Calculated properties

Compound  Space group  Case  Theory  Remark  Result
amorphous In-Ga-Zn oxide (In:Ga:Zn = 1:2:1)  -  Ga atom (with a share of the trapped electrons; neighbours O at 1.88, 1.97 and 2.03 Å; nearest metal Zn at 2.71 Å; 1.57 Å from the defect) at an O vacancy (charge 0; the missing O was bonded to 1 In, 1 Ga and 1 Zn; nearest metals Ga at 1.6 Å, Zn at 1.8 Å, In at 2.5 Å, Zn at 3.2 Å and Ga at 3.3 Å)  r2SCAN  a learned potential made the glass  additional s electron count in the atom's sphere compared with its defect-free value 0.13
gaseous Ti(OMe)4(SMe2)  -  name: (dimethyl sulfide)tetramethoxotitanium  ωB97X-D3(BJ)  -  largest O–Ti–S bond angle 178 deg
(101)-oriented alpha-cristobalite SiO$_2$ with 4.9 Q3 Si-OH surface sites per nm²  -  band of the C-H stretch of CH3 bonded to C (mixed with the antisymmetric C-H stretch of CH2 bonded to C and Zn; one mode per cell) at the reacting site after the step Hf-O-H* + ZnEt2 → Hf-O-ZnEt* + C2H6 (earlier: HfCl4 binds at O-H and loses Cl as HCl, then H2O replaces the grafted group's Cl with OH, releasing HCl (three times)), in-plane cell area of 1.6 nm²  r2SCAN+rVV10  not checked against measurements; the product may have lower forms  infrared intensity per cell for polarization perpendicular to the surface 0.4 km/mol
gaseous AsH(vinyl)  -  name: hydrido(vinyl)arsenic  G0W0@ωB97X-D3(BJ)//ωB97X-D3(BJ)  not checked against measurements  E$_B$ of occupied level 1 (numbered from the HOMO, degenerate levels grouped) 8.3 eV; E$_B$ of occupied level 2 (numbered from the HOMO, degenerate levels grouped) 10.2 eV; E$_B$ of occupied level 3 (numbered from the HOMO, degenerate levels grouped) 10.5 eV; E$_B$ of occupied level 4 (numbered from the HOMO, degenerate levels grouped) 10.7 eV; E$_B$ of occupied level 5 (numbered from the HOMO, degenerate levels grouped) 11.3 eV; E$_B$ of occupied level 6 (numbered from the HOMO, degenerate levels grouped) 12.2 eV
interstitial H near the interface of amorphous Al2O3 on SnO(001)  -  4.9 Å into the amorphous Al2O3 from interface 2, bonded to 1 O at charge +1, bonded to 2 Al at charge -1  HSE06+D3(BJ)  one site in one model  total spin magnetic moment (q = +1) 0.00 Bohr magnetons; closest-neighbor bond length of the H atom, to O, charge state +1 0.978 angstrom; Q(H) from IAO analysis, charge state +1 0.40 e
indium gallium oxide (amorphous, 1 In per 5 Ga)  -  O atom (bonded to 3 Ga; 3.17 Å from the defect) at an O vacancy with two H 3.9 and 4.1 Å away (charge 0; as two H on metals; the missing O was bonded to 3 Ga; the metals nearest to the vacant site are Ga at 2.1 Å, Ga at 2.1 Å, Ga at 2.8 Å, Ga at 2.9 Å and Ga at 2.9 Å)  r2SCAN  such values missed their lab check; a learned potential made the glass; includes a lasting rearrangement of the glass  ¹⁷O quadrupole coupling constant (C_Q) 6.35 MHz; η$_Q$ 0.13
MoO2Br adsorbed on Si-terminated Mo3Si(110) precovered with 17.7 Si per nm²  -  1.35 nm² cell  RPBE//rev-vdW-DF2  the same calculation in rev-vdW-DF2 missed its lab check on clean surfaces; the surface itself rearranges; the search may have missed a lower arrangement of the layer; the clean surface was searched harder than the layer  adsorption energy relative to that on the clean surface (positive = destabilized) 0.64 eV
a-InGaZnO$_4$ cooled at a rate of 3 × 10¹² K/s  -  O atom (neighbours Ga at 1.95 Å (which has 4 O), Ga at 2.00 Å (4 O), In at 2.07 Å (4 O), Zn at 2.11 Å (5 O); 2.44 Å from the defect) at an O vacancy (charge +2; the missing O was bonded to 2 In, 1 Ga and 1 Zn; nearest metals Zn at 2.0 Å, In at 2.4 Å, Ga at 2.6 Å, In at 2.8 Å and Zn at 3.2 Å), smeared by 1 eV, energy axis anchored to the peak position measured for ZnO  r2SCAN with half a core hole  such values missed their lab check; a learned potential made the glass  photon energy at which the O K-edge absorption cross section first reaches 0.25 Mb 531.94 eV; center of mass of the O K-edge XAS spectrum between 528 and 548 eV 538.95 eV; O K-edge XAS peak position (1st of 4 peaks) 533.2 eV; position of the 2nd of 4 oxygen K-edge absorption peaks 535.7 eV; hν at O K-edge XAS peak 3 of 4 538.6 eV; O K-edge XAS peak position (4th of 4 peaks) 543.4 eV
single interstitial Nb atom in a-W$_2$C  -  seeded in the largest open-volume sites and relaxed, site-averaged  PBEsol on r2SCAN geometries  the same calculation in r2SCAN missed its lab check; a learned potential made the glass; some hops end in hardly any well; an estimate, as the glass settled further at some sites; single hops understate the barrier to diffusion  saddle-point solution energy of the lowest-barrier hop vs. bulk Nb 2.94 eV
w-AlN  -  Hf–C complex ($\mathrm{Hf_{Al}}$–$\mathrm{C_{N}}$), charge +1, spin 1/2, about C3v symmetry, nucleus: C with 3 Al at 1.97 Å and 1 Hf at 2.09 Å, part of the defect and with the most spin  PBEsol on HSE06 geometries  -  ¹³C isotropic hyperfine parameter a$_{iso}$ 54.3 MHz; dipolar part of the ¹³C hyperfine interaction, (A∥ − A$_{iso}$)/2 50.5 MHz; atomic spin population (Voronoi partitioning) 0.561 electrons
a single Pd adatom on bare ZrN(100)  -  unreacted with the surface  r2SCAN+rVV10  this method missed its lab check  E$_{bind}$ vs. free atom (> 0 if bound) 3.47 eV
MoSi2  I4/mmm  Si on Mo's site paired with one Mo vacancy  RPBE  the same calculation in r2SCAN missed its lab check on diffusion in compounds; a lower path may exist  activation energy for migration within the ab plane 4.01 eV; diffusion barrier within the basal plane with the lowest metastable state along the pathway as the energy zero 3.75 eV; migration barrier along c 6.01 eV